{"formula": "gallium zinc oxide (amorphous, 1 Ga per 1 Zn)", "case": "O atom (bonded to 2 Ga and 1 Zn; 3.49 Å from the defect) at interstitial H (charge -1; as a hydroxyl; nearest metals Zn at 2.3 Å, Ga at 2.3 Å, Ga at 2.5 Å, Ga at 3.2 Å and Zn at 3.3 Å)", "xc": "HSE06 on r2SCAN geometries", "remark": "such values missed their lab check; a learned potential made the glass; it may ionize in a larger cell; metals trap two of the electrons, and in HSE06 such forms are almost never as stable as charge +1; includes a lasting rearrangement of the glass", "NQCC C_Q for ¹⁷O [MHz]": 5.14}